Simulation summary

| Crystal | System | Theory | Remark | Rh-O distance in the transition state (breaking bond) [Å] | Magnitude of the transition state's imaginary frequency (rigid slab) [cm-1] | Net Bader charge on the adsorbate in the transition state [e] | Zero-point correction to the forward barrier [eV] |
|---|---|---|---|---|---|---|---|
| formation of RhO* and hfac* from RhO(hfac)* on the Rh(100) substrate | hfac: hexafluoroacetylacetonate | rev-vdW-DF2 | an earlier saddle may be higher | 2.98 | 4 | -1.55 | -0.03 |